Simulation summary

| Crystal | Symmetry | System | Theory | Remark | Single-grain lattice thermal conductivity κ_l (a axis, 100 nm grain) [W/m-K] | Phonon thermal conductivity in the b direction inside one 100 nm grain [W/m-K] | κ_L along c in a single 100 nm grain [W/m-K] |
|---|---|---|---|---|---|---|---|
| InSe | Pnnm | at 300 kelvin | r2SCAN+rVV10 | - | 1.5 | 2.6 | 3.0 |
| AlBa3BrS4 | Pnma | at 600 kelvin | r2SCAN+rVV10 | - | 0.46 | 0.55 | 0.47 |
| Ca2NbO6Rh | P2_1/c | at 300 kelvin | DFT (r2SCAN) | - | 5.3 | 4.9 | 5.0 |
| BaSrMgTe3 | Pnma | at 600 K | r2SCAN+rVV10 | - | 0.45 | 0.71 | 0.43 |
| O3PbZr | R-3 | at 300 kelvin | r2SCAN+rVV10 | - | 4.3 | 4.3 | 1.1 |
| AgGaS4Sn | I-4 | at 300 kelvin | r2SCAN+rVV10 | - | 1.5 | 1.5 | 1.7 |
| GaMn | R-3m | at 600 kelvin | DFT (r2SCAN) | metallic, and in good metals electrons carry most of the heat; the lattice part leaves out scattering by electrons, so may be too high | 0.90 | 0.90 | 0.93 |
| Na2PbO2 | Pbcn | at 300 K | DFT (r2SCAN) | - | 0.56 | 0.88 | 1.2 |